Calculated properties

- adsorbate-free Au(111) surface, ordered monolayer of the carboxylic acid C13H23F3O2 (R-COOH → RCOO* + ½ H2, R = 12,12,12-trifluorododecyl), surface density 3.92 molecules per nm², 2 in each cell: r2SCAN+rVV10 on rev-vdW-DF2 geometries (remark: not checked against measurements; without the herringbone reconstruction) energy change per molecule on reaction of the gas with the uncoated surface (negative if energy is released) -0.75 eV, bare-substrate work function 5.30 eV
- adsorbate-free Al(111) surface, ordered monolayer of the phosphonic acid C6H2F5O3P (R-PO(OH)2 → RPO3H* + ½ H2, R = pentafluorophenyl), surface density 4.15 molecules per nm², 2 in each cell: optB88-vdW on rev-vdW-DF2 geometries (remark: not checked against measurements; a thicker slab binds a little more weakly) energy change per molecule on reaction of the gas with the uncoated surface (negative if energy is released) -3.18 eV